r²SCAN+rVV10 predicts that the reaction Y-O + NH3 → Y-NH2 + H-O of one molecule with one Y-O bond in amorphous Y2Si2O7 (at one 2.3 Å bond picked as typical, with the attacked Y bonded to 7 O, and the leaving O to 1 Si and 3 Y at angles of 98°, 105° and 129° to the bond) (remark: this method missed its lab check on reaction energies; a learned potential made the glass; other bonds change too; the search is unsure in glasses with a metal; the attacked bond doesn't fully break) has a net reaction energy E_rxn (reference: molecule in vacuum and empty glass matrix, negative values favorable) of 1.87 eV.
RPBE//rev-vdW-DF2 predicts that the reaction Ir(Me-amd)(CO)2* → Ir(Me-amd)(CO)* + CO* on Ir(111) precovered with 5.0 C2H5 per nm² (1.61 nm² cell, Me-amd: N,N'-dimethylacetamidinate) (remark: the reactant is unbound in this method, so this means little) has an intrinsic activation energy of the surface step, from the adsorbed reactant of 0.44 eV.
r2SCAN gives an N atom (bonded to 1 N at 1.34 Å and 3 Ti at 2.03 to 2.08 Å; 2.5 Å from the defect's centre; 0.4 Å into the electrode from the electrode's outer plane) at interstitial F (2.4 Å into the electrode from the electrode's outer plane) in a stack of monoclinic ZrO2(010) between TiN(001) electrodes with 5.5 more O per nm² (remark: one small model of the interface; includes a wider rearrangement of the stack; atoms move off their sites) a ground-state net Bader charge on the nitrogen atom of -0.85 e.
r2SCAN predicts that an O atom (bonded to 3 Ga; 2.80 Å from the defect) at an O vacancy with one H 2.1 Å away (charge -1; as H on metal; the missing O was bonded to 3 Ga; the metals nearest to the vacant site are Ga at 1.5 Å, Ga at 1.7 Å, Ga at 2.5 Å, Ga at 3.5 Å and Zn at 3.5 Å) in amorphous ternary oxide containing gallium and zinc in a mole ratio of 5 to 1 (remark: such values missed their lab check; a learned potential made the glass; metals trap two of the electrons) has a ¹⁷O quadrupole coupling constant (C_Q) of 4.15 MHz and an electric-field-gradient (EFG) asymmetry η of 0.88.
r²SCAN+rVV10 predicts that the reaction Al-O + H2O → Al-OH + H-O of one molecule with one Al-O bond in LaAlO3 (amorphous) (single representative site, bond length 1.73 Å, nearest neighbors 4 O for the attacked Al and 2 Al and 2 La for the leaving O, whose other bonds lie at 84°, 118° and 131° to the breaking bond) (remark: a learned potential made the glass; other bonds change too) has a ZPVE contribution to the reactant-complex energy (w.r.t. the infinitely separated molecule and glass) of 0.10 eV.
PBEsol on HSE06 geometries gives Al on In's site next to Mg on In's site in bixbyite In2O3 [Ia-3] (charge 0, spin 1/2, on the In site with 6 O at a mean 2.18 Å and the In site with 6 O at a mean 2.19 Å, about C1 symmetry, nucleus: In with 6 O at 2.10 to 2.28 Å, 4.67 Å from the atom with the most spin) (remark: a lower, rearranged state exists; the isotropic part lacks core polarization) a ¹¹⁵In isotropic hyperfine constant of -60.1 MHz and a b(¹¹⁵In) (A∥ = a + 2b) of 3.80 MHz.
RPBE on r²SCAN geometries predicts that a Rh dopant on a N site (Rh_N) in cubic TiN (titanium nitride) [Fm-3m] (remark: not checked against measurements) has a Rh impurity formation energy, referenced to bulk Rh and N2 of 6.02 eV.
r²SCAN+rVV10 with HSE06 band edges predicts that an Au dopant on a Mo site (Au_Mo) in 3R-molybdenum disulfide [R3m] (chemical potentials referenced to the elemental phases) (remark: not checked against measurements) has a ΔHf (EF = E_VBM + Eg/2) of 7.09 eV and a lowest-formation-energy charge state at midgap of -1 e.